crystal; case; theory; remark; BE(O 1s) relative to E_vac of the surface prior to adsorption (single-line experimental calibration) [eV]; O 1s binding energy shift relative to the substrate peak [eV]
hydroxylated monoclinic HfO2(-111), with 2.3 terminal OH, 2.3 bridging OH and 2.3 H2O per nm²; "surface O atom (bonded to H and Hf, and to Ga of the adsorbate; accepting an H bond from O; 0.3 Å below the adsorbate-free surface's top heavy atom) beside the adsorbed product of the step O-H* + GaMe3 → O-GaMe2* + CH4, coverage 0.76 per nm²"; PBEsol ΔSCF on r2SCAN+rVV10 geometries; "its lab check passed, but had no case like this; the product may have lower forms"; 536.62; 1.74